tetragonal Sr3AsClBr2 in P4/mmm, no. 123
functional: r2SCAN meta-GGA
hole effective mass (harmonic mean over directions): 0.417 m_0

orthorhombic ZnCs2S2 in Ibam, no. 72, cell parameters taken from Rb2ZnS2
functional: r2SCAN meta-GGA
remark: doubtful
hole effective mass (harmonic mean over directions): 1.927 m_0

BiOI, free-standing 2D crystal, strained +2.25% along both in-plane axes
functional: rSCAN
hole effective mass (harmonic mean over directions): 0.544 m_0
E_strain: 9.667 meV per atom
average in-plane stress σ2D (+ tensile, − compressive): 2.539 N/m

tetragonal CSe2 in P4_2/mnm, no. 136
functional: PBEsol+D3
remark: doubtful
hole effective mass (harmonic mean over directions): 0.924 m_0

triclinic Hg2Zn2Cd2S3Se3 in P1, no. 1, ordered P1 structure with 75% unlike-atom pairs
functional: DFT (PBEsol)
hole effective mass (harmonic mean over directions): 0.137 m_0
E − E(Cm ordering): -12.24 meV per atom

rhombohedral BaRbCl3 in R-3, no. 148
functional: HSE06 hybrid DFT
remark: doubtful: two programs disagree under PBEsol
hole effective mass (harmonic mean over directions): 4.832 m_0

C2Br3N in P21/c, at 1.5 GPa
functional: r2SCAN+D3(BJ)
remark: doubtful
hole effective mass (harmonic mean over directions): 2.768 m_0

tetragonal Al3AgAs2Se2 in P-4m2, no. 115
functional: r2SCAN meta-GGA
hole effective mass (harmonic mean over directions): 0.416 m_0